First-principles data

Calculations on octafluorocyclobutane adsorbed on Ru(0001), with a full layer of H in fcc hollows (intact molecule, surface coverage 0.99 nm^-2) with rev-vdW-DF2 (remark: not checked against measurements) yield an E$_{ads}$ (negative for stable adsorption) of -0.28 eV. Calculations on the reaction N-H* + Si(nPr)(OMe)3 → N-Si(nPr)(OMe)2* + MeOH (Si(nPr)(OMe)3 = trimethoxy(propyl)silane) on AlN(0001), with NH2 on three in four of the top Al atoms and NH3 on the rest (1.00 nm² cell) with r2SCAN+rVV10 (remark: this method missed its lab check on barriers; a higher saddle may lie on the way; the polar slab has an unscreened field) yield a ΔE‡ (from the adsorbed state) of 1.64 eV and an apparent barrier (transition state vs. separated reactants) of 0.82 eV. Calculations on a substitutional sulfur atom in c-silicon (charge +2, atom: S with 4 Si at 2.43 Å, part of the defect) with HSE06 ΔSCF on r2SCAN geometries (remark: such values missed their lab check, which had only other elements; one k-point can split like atoms by about 0.3 eV; less sure, as charge may have moved towards the hole) yield a S 2p BE shift referenced to the sulfur-on-silicon defect with charge 0 of 1.50 eV. Calculations on interstitial hydrogen at an intrinsic stacking fault on the (111) plane of BN (boron nitride) (space group F$\bar{4}$3m) (q = +1) with DFT-r2SCAN yield a Q$_{Bader}$(H), lowest-energy fault site of 0.24 e, a d$_{NN}$(H), lowest-energy fault site of 0.983 Å, a Bader charge on H in the bulk-like region far from the fault of 0.25 e and a nearest-neighbor distance of H far from the fault of 1.001 Å. Calculations on O interstitial in amorphous In-Zn-O (In:Zn = 1:1) (at a site where it rests at charge 0 as a peroxide ion, with O bonded to Zn at 1.99 Å, Zn at 2.16 Å, In at 2.21 Å, and O bonded to Zn at 2.12 Å, Zn at 2.19 Å, In at 2.30 Å, Fermi level at the conduction band minimum, against ½O2) with DFT-r2SCAN (remark: a learned potential made the glass; not checked against measurements, and a related check on crystals missed; one site in one model) yield an E$_{form}$, charge state 0 of 0.72 eV and an E$_{form}$, charge state -2 of -0.02 eV. With r2SCAN-D4//ωB97X-D3(BJ), we obtain for gaseous SiCl3(dmp) (name: trichloro(3-dimethylaminopropyl)silane) (remark: not checked against measurements) a vertical ionisation energy (VIE) of 8.29 eV, a first adiabatic ionization energy of 7.45 eV, an adiabatic electron affinity (EA_a) of 0.51 eV and an anion VDE of 2.23 eV. With r2SCAN+rVV10, we obtain for the band of the antisymmetric Hf-Cl stretch of Cl bonded to Hf (2 modes per cell) at the reacting site after the step HfCl4 → HfCl3* + Cl* on uncovered (111) face of copper (in-plane cell area of 0.9 nm²) (remark: such values missed their lab check in r2SCAN+rVV10; the product may have lower forms) a mean harmonic wavenumber weighted by IR intensity of 366 cm-1. Calculations on a Ga atom (with a share of the trapped electrons; neighbours O at 1.92, 1.99, 2.06 and 2.16 Å; nearest metal Ga at 2.56 Å; 1.7 Å from the defect) at an O vacancy (charge 0; the missing O was bonded to 1 In and 2 Ga; nearest metals Ga at 1.7 Å, Ga at 1.7 Å, In at 2.5 Å, In at 2.9 Å and Ga at 3.2 Å) in amorphous InGaO_x (In/Ga = 1/1) with HSE06 on r2SCAN geometries (remark: such values missed their lab check; a learned potential made the glass) yield a ⁷¹Ga quadrupole coupling constant (C_Q) of -19.0 MHz and an asymmetry parameter η of the electric field gradient tensor of 0.49. Calculations on the reaction Si-CH3 + HCl → Si-Cl + CH4 of one molecule with one Si-CH3 bond in low-k organosilicate glass (SiCOH) with a 1:3 CH3:Si ratio (Si$_{30}$C$_{10}$O$_{55}$H$_{30}$ supercell) (for one representative 1.83 Å Si–C bond, attacked Si coordinated by 3 O and 1 C, leaving C by 3 H and 1 Si, at 110°, 110° and 112° to the breaking bond) with PBE0-D3(BJ) on r2SCAN+rVV10 geometries (remark: the same calculation in r2SCAN+rVV10 missed its lab check on reaction energies; the glass is a bond-switching model) yield a reaction energy (relative to the gas-phase molecule and pristine glass, by-product in the gas phase, negative if exothermic) of -0.93 eV. Calculations on gaseous ZrH4 (name: zirconium tetrahydride) with ωB97M-V without VV10//ωB97X-D3(BJ) yield a magnitude of the dipole moment of 0.00 D. Calculations on a C atom (in C3H9Si; bonded to 3 H and Si) of the adsorbed product of the step SiMe3(NMe2) → SiMe3* + NMe2* on uncovered (110) face of tungsten (θ = 0.88 nm⁻²) with r2SCAN+rVV10 (remark: the product may have lower forms) yield a length of the shortest carbon–hydrogen bond of 1.09 Å, a longest C–H bond of 1.10 Å, a C–Si bond length of 1.90 Å and a height above the topmost non-hydrogen atom of the adsorbate-free surface of 3.4 Å. Calculations on an O vacancy in amorphous InGaZnO4 (cooled at 3 K/ps) (168-atom sample no. 5) with DD-PBE0 (remark: a learned potential made the glass; not checked against measurements) yield a long-range migration barrier from the lowest-energy site, charge state +2 of 1.58 eV.